Computed values

an extra Br atom in amorphous Ru50Ta50 (mean over cells) was studied in r²SCAN on a learned potential's geometries (remark: the chain of hops may not join up in DFT; a learned potential made the glass), where its mean elementary jump distance along the easiest system-spanning path equals 1.6 Å.